DFT results

Task: estimate the DFT (PBEsol) result for CsKZn2P2 [P-3m1].
Answer: C13 10.48 GPa, C33 56.58 GPa, C44 17.24 GPa, Poisson's ratio (Hill) 0.218, speed of sound (longitudinal, polycrystalline) 4.397 km/s and polycrystalline transverse sound velocity 2.639 km/s

Q: What does DFT (PBEsol) give for CsZnAs [P-6m2]?
A: The C13 is 8.76 GPa, the C33 is 52.77 GPa, the C44 is 13.83 GPa, the Poisson's ratio (Hill) is 0.234, the speed of sound (longitudinal, polycrystalline) is 3.506 km/s and the polycrystalline transverse sound velocity is 2.066 km/s.

Task: estimate the DFT (PBEsol) result for trigonal Ca₂SrTe₃ [P3̄m1].
Answer: C13 27.36 GPa, C33 62.32 GPa, C44 31.98 GPa, Poisson's ratio (Hill) 0.243, speed of sound (longitudinal, polycrystalline) 3.908 km/s and polycrystalline transverse sound velocity 2.278 km/s

Task: estimate the hybrid DFT (HSE06) result for tetragonal ZnRu₂W [P4/mmm].
Answer: C13 168.5 GPa, C33 335.9 GPa, C44 119.6 GPa, Poisson's ratio (Hill) 0.304, speed of sound (longitudinal, polycrystalline) 5.433 km/s and polycrystalline transverse sound velocity 2.884 km/s

Q: What does DFT (PBEsol) give for tetragonal ordered Ta₀.₅Nb₀.₅Pd [P4mm]?
A: The C13 is 165.8 GPa, the C33 is 304.5 GPa, the C44 is 109.1 GPa and the Poisson's ratio (Hill) is 0.398.

Task: estimate the DFT (PBEsol) result for tetragonal TlLi₂AsO₄ [I4̄2m].
Answer: C13 41.64 GPa, C33 78.54 GPa, C44 9.23 GPa, Poisson's ratio (Hill) 0.374, speed of sound (longitudinal, polycrystalline) 3.823 km/s and polycrystalline transverse sound velocity 1.717 km/s

Task: estimate the DFT (PBEsol) result for AgZrSe2 [P-3m1].
Answer: C13 71.25 GPa, C33 126.9 GPa, C44 24.50 GPa, direction-averaged Drude plasma frequency 3.914 eV, Drude plasma frequency for light polarized in the basal plane 4.601 eV and intraband plasma frequency ωp (E ∥ c) 1.903 eV

Task: estimate the DFT (PBEsol) result for chalcopyrite-type CuPN₂.
Answer: C13 181.3 GPa, C33 355.2 GPa, C44 127.8 GPa, Poisson's ratio (Hill) 0.299, speed of sound (longitudinal, polycrystalline) 8.238 km/s and polycrystalline transverse sound velocity 4.408 km/s